Calculations on C<sub>12</sub>H<sub>17</sub>OP in P2<sub>1</sub> with hybrid DFT (HSE06) yield a calculated least direct gap of 5.12 eV and a calculated band gap with spin-orbit coupling of 5.04 eV.

With r²SCAN+rVV10, we obtain for Rb2Hg2SnBr8 in C2/m a nearest neighbours (Hg–Br) of 2.47 Å, a nearest neighbours (Sn–Br) of 2.90 Å and a nearest neighbours (Rb–Br) of 3.47 Å.